DFT results

Formula & Case & Theory & Remark & log10 of an upper bound on the high-pressure rate constant in s⁻¹ at 200 °C & log10 of an upper bound on the high-pressure rate constant in s⁻¹ at 300 °C & log10 of an upper bound on the high-pressure rate constant in s⁻¹ at 400 °C \\
\hline
gas-phase reaction P(NMe2)3 → P(NMe2)2 + NMe2 & - & a collision-limit estimate on CCSD(T)//PBE0-D3(BJ) & not checked against measurements & -11.5 & -5.9 & -2.0 \\
the gas-phase reaction Ir(allyl)(C2H4)2 → Ir(C2H4)2 + allyl & - & a collision-limit estimate on CCSD(T)//PBE0-D3(BJ) & not checked against measurements; the program warned about an electronic state & -11.3 & -5.9 & -2.1 \\
gas-phase reaction Pd(MeCp)(allyl) → Pd(MeCp) + allyl & - & a collision-limit estimate on ωB97M(2)//PBE0-D3(BJ) & not checked against measurements & -15.6 & -9.3 & -4.9 \\
gas-phase reaction SiMe3F → SiMe2F + Me & - & a collision-limit estimate on PBE0-D3(BJ) & not checked against measurements & -23.3 & -16.0 & -10.8 \\
the gas-phase reaction Te(SiH3)2 → Te(SiH3) + SiH3 & - & a collision-limit estimate on PBE0-D3(BJ) & not checked against measurements; spin-orbit coupling is treated only roughly & -11.0 & -6.0 & -2.4 \\
the gas-phase reaction ZrEtCl3 → ZrCl3 + Et & - & a collision-limit estimate on CCSD(T)//PBE0-D3(BJ) & not checked against measurements & -11.5 & -6.2 & -2.5 \\
gas-phase reaction Ti(CH2SiMe3)(NMe2)3 → Ti(NMe2)3 + CH2SiMe3 & - & a collision-limit estimate on ωB97M-V//PBE0-D3(BJ) & not checked against measurements; unsure, as CCSD(T) disagrees & -9.4 & -4.1 & -0.5 \\
the gas-phase reaction RhH(PF3)4 → RhH(PF3)3 + PF3 & - & a collision-limit estimate on CCSD(T)//PBE0-D3(BJ) & not checked against measurements & 6.1 & 8.7 & 10.4 \\
gas-phase reaction AlMe2Cl(thf) → AlMe2Cl + THF & thf: tetrahydrofuran & a collision-limit estimate on ωB97M-V//PBE0-D3(BJ) & not checked against measurements & 6.3 & 8.4 & 9.9 \\
gas-phase reaction Mo(NtBu)2(NEtMe)2 → Mo(NtBu)2(NEtMe) + NEtMe & - & a collision-limit estimate on ωB97M(2)//PBE0-D3(BJ) & not checked against measurements & -14.1 & -7.9 & -3.6 \\
the gas-phase reaction BCl2(OiPr) → BCl(OiPr) + Cl & - & a collision-limit estimate on ωB97M(2)//PBE0-D3(BJ) & not checked against measurements & -38.3 & -28.6 & -21.8 \\
gas-phase reaction CrO2(OH)2 → CrO2(OH) + OH & - & a collision-limit estimate on CCSD(T)//PBE0-D3(BJ) & not checked against measurements; a large T1 diagnostic & -18.5 & -12.0 & -7.5 \\
gas-phase reaction Ga(MeCp)3 → Ga(MeCp)2 + MeCp & - & a collision-limit estimate on PBE0-D3(BJ) & not checked against measurements & -5.1 & -0.5 & 2.8 \\
gas-phase reaction AlF3(OMe2) → AlF3 + Me2O & - & a collision-limit estimate on ωB97M-V//PBE0-D3(BJ) & not checked against measurements & 1.2 & 4.0 & 6.0 \\
the gas-phase reaction Si(NMe2)2(OH)2 → Si(NMe2)2(OH) + OH & - & a collision-limit estimate on ωB97M(2)//PBE0-D3(BJ) & not checked against measurements & -43.6 & -32.8 & -25.1 \\
gas-phase reaction [Y(nPr)3]2 → 2 Y(nPr)3 & - & a collision-limit estimate on PBE0-D3(BJ) & not checked against measurements & -3.2 & 0.8 & 3.5 \\
the gas-phase reaction Ga(Me-amd) → Ga + Me-amd & Me-amd: N,N'-dimethylacetamidinato & a collision-limit estimate on ωB97M(2)//PBE0-D3(BJ) & not checked against measurements & -23.5 & -16.6 & -11.7 \\
gas-phase reaction NbPhCl4 → NbCl4 + Ph & - & a collision-limit estimate on CCSD(T)//PBE0-D3(BJ) & not checked against measurements & -4.0 & 0.1 & 2.9 \\
the gas-phase reaction ZnMe(SMe) → ZnMe + SMe & - & a collision-limit estimate on PBE0-D3(BJ) & not checked against measurements & -17.9 & -11.7 & -7.3 \\
the gas-phase reaction GaHEt2 → GaHEt + Et & - & a collision-limit estimate on CCSD(T)//PBE0-D3(BJ) & not checked against measurements & -13.2 & -7.4 & -3.3 \\
gas-phase reaction LaCl3(SMe2) → LaCl3 + Me2S & - & a collision-limit estimate on ωB97M-V//PBE0-D3(BJ) & not checked against measurements & 7.0 & 8.9 & 10.3 \\
the gas-phase reaction Sc(NEtMe)3 → Sc(NEtMe)2 + NEtMe & - & a collision-limit estimate on CCSD(T)//PBE0-D3(BJ) & not checked against measurements & -21.4 & -14.0 & -8.9 \\
gas-phase reaction [Ga(NEtMe)3]2 → 2 Ga(NEtMe)3 & - & a collision-limit estimate on PBE0-D3(BJ) & not checked against measurements & 4.3 & 7.4 & 9.5 \\
gas-phase reaction Ir(EtCp)(cod) → Ir(EtCp) + cod & cod: 1,5-cyclooctadiene & a collision-limit estimate on CCSD(T)//PBE0-D3(BJ) & not checked against measurements & -33.6 & -23.8 & -17.0 \\